Simulation summary

We ran r2SCAN+rVV10 on Pca2₁ HfO2 with 3.12% Ca on cation sites, compensated by vacancies on 1.56% of O sites (uniform cation-plane-crossing switching path through Pbcm (oxygen crosses), (111) film, ε_biax = +2%, one quasirandom Hf31CaO63 cell) (remark: this method missed its lab check; real films switch at far lower fields) and found that its intrinsic coercive field from the maximum slope of the switching path, forward is 19.6 MV/cm and its intrinsic Ec from the steepest slope of the path (backward) is 18.0 MV/cm.
When rocksalt scandium monoselenide (at the r2SCAN equilibrium geometry) is calculated with PBEsol (remark: the lattice has imaginary phonons at 295 K in one or more functionals), the ρ₀ × λ, isotropic constant electron mean free path is 9.55 ×10⁻¹⁶ Ω m².
When the reaction Ni(iPr-dad)* → Ni(CH3CH(CH3)NCHCNCH(CH3)CH3)* + H* on Si-terminated NiSi2(111) (iPr-dad: 1,4-diisopropyl-1,4-diazabutadiene) is calculated with RPBE//rev-vdW-DF2, the transition-state energy relative to the adsorbed reactant is 0.71 eV.
We ran r2SCAN on Cl substituting for Al at the Σ9 (221)[1-10] symmetric tilt grain boundary in CsCl-type RuAl (energetically preferred site, 0.80 nm² of boundary area per solute atom) and found that its shortest Cl–Ru interatomic distance involving the solute is 2.42 angstrom, its shortest Cl–Al interatomic distance involving the solute is 3.01 angstrom, its Cl solute charge from Bader analysis is -0.52 e and its volume of the Voronoi polyhedron around the Cl solute is 15.8 Å^3.